Formula, Case, Functional, Remark, Result
substitutional fluorine impurity (F_O) in amorphous InGaZnO4, "former O site (originally 3 × Zn at 1.92/1.95/2.22 Å, 1 × In at 2.09 Å)", HISS, a learned potential made the glass; not checked against measurements; one site in one model, "energy change on filling the oxygen vacancy from ½F2 (charge 0 before and +1 after, Fermi level at the conduction band edge, negative if favourable) -4.58 eV; energy change on filling the oxygen vacancy from ½F2 (charge +2 before and +1 after, Fermi level at the conduction band edge, negative if favourable) -5.67 eV"
"α-quartz SiO2(0001) with 9.7 geminal silanols per nm², then modified (OH replaced by F: 6.3 per nm²)", "recoil ejection of SiF2 from the surface, center-of-mass impulse on SiF2 along the outward normal, with its Si atom 1.28 Å below the highest atom and 2 Si-O bonds to the substrate, cell area 1.44 nm², T = 0 K", r2SCAN molecular dynamics, "not checked against measurements; may be off, as the trajectory didn't conserve energy well; the threshold for a recoil of one of its atoms alone could be quite different", threshold recoil energy (at which the Si leaves as SiF2O) 17.3 eV